First-principles data

Crystal, Symmetry, System, Method, Remark, ΔE_f [eV per atom], observed
CuAgC8N6, Cm, -, rev-vdW-DF2, -, 0.42, -
spodumene (LiAlSi2O6), -, -, hybrid DFT (HSE06), -, -2.90, "formation enthalpy = -730.1 kcal/mol (α spodumene, 298 K)"
rhombohedral SnZnSSe, No. 160, "freestanding sheet, 1 layer", rSCAN, doubtful: it includes the strain energy of another functional's geometry, -0.55, -
tetragonal Sr2TiPd3As4, No. 115, -, TM, doubtful: it includes the strain energy of another functional's geometry, -0.84, -